Computed values

Q: What does HSE06+SOC give for electrons in CdGa4Sb4S (R3m)?
A: The Seebeck coefficient at 600 K (doping 1e+18 per cm³) is -276 μV/K, the Seebeck coefficient at 600 K (doping 1e+19 per cm³) is -128 μV/K and the Seebeck coefficient at 600 K (doping 1e+20 per cm³) is -99 μV/K.